## RuRhAl2 in Fm-3m
GGA-PBE results
DOS near E_F (about ±0.2 eV): 0.289 states/eV per atom
Fermi velocity averaged over the Fermi surface: 7.957 10⁵ m/s

## ErNi4B in P6/mmm
GGA-PBE results
E_f: -0.51 eV/atom

## Zn3SeTe2 in P3m1
Stillinger-Weber (force field) results
remark: without LO-TO splitting
highest phonon wavenumber at q = 0 (without LO–TO splitting): 310 cm^-1

## CoHfF6 in Fm-3m
r²SCAN results
remark: doubtful
avg. NN distance at the Hf site (6 neighbors): 1.999 Å

## Al7P4As3 in R3m, R3m order with 14% unlike pairs
DFT-LDA results
remark: doubtful: it includes the strain energy of another functional's geometry
E − E(R3m order, 43% unlike pairs): 0.143 meV atom⁻¹

## Ag2BiS3 in P21/c
PET-OMat-S (machine-learned potential) results
incompressibility: 36 GPa

## Ta3NbCo8 in R3m
GGA-PBEsol results
computed band gap E_g: 0.00 eV

## CdHg4ZnSe6 in Cm, on the lattice of CdHg4ZnS6
Stillinger-Weber (force field) results
arithmetic mean of the Voigt and Reuss shear moduli: 22.37 GPa
E_VRH: 61.16 GPa
ν_VRH: 0.367
longitudinal wave speed c_L in a polycrystal: 3.572 km s⁻¹
shear sound speed (polycrystalline): 1.639 km s⁻¹
θ_D from elastic constants: 190.2 K

## SnGeSeTe in Pmm2
r²SCAN results
atomic volume: 28.8 Å³/atom

## GeSc2Te4 in I-4m2
GGA-PBE results
lowest zone-centre optic mode frequency (negative when imaginary): -39.15 cm^-1

## ScAlN2 in P-6m2
GW (G0W0 from PBE) results
computed minimum direct energy gap: 2.731 eV

## ZrTi3O8 in Pm
GGA-PBE results
orientationally averaged effective hole mass (harmonic average): 4.445 m_0